{"formula": "a-InGaZnO4 with a surface OH coverage of 6.9 per nm²", "case": "tricarbonyl(trimethylenemethane)ruthenium adsorbed, 1.16 nm² surface unit cell", "xc": "HSE06-D3(BJ)//r2SCAN+rVV10", "remark": "not checked against measurements; one patch of a glass that a learned potential made; the slab has a lower form", "E_ads of the molecule (negative = bound) [eV]": -0.89}
{"formula": "baddeleyite-type hafnium dioxide", "case": "substitutional rhodium impurity at the hafnium site (RhHf), q = -1", "xc": "r2SCAN", "Hf Bader charge averaged over 2 atoms located 3.3 Å from the center of the defect [e]": 2.65, "net Bader charge of one hafnium atom located 3.4 Å from the centre of the defect [e]": 2.65, "net Bader charge of one oxygen atom located 3.4 Å from the centre of the defect [e]": -1.29, "Hf Bader charge averaged over 2 atoms located 3.6 Å from the center of the defect [e]": 2.65, "net Bader charge of one oxygen atom located 3.6 Å from the centre of the defect [e]": -1.29, "net Bader charge of one hafnium atom located 3.8 Å from the centre of the defect [e]": 2.64}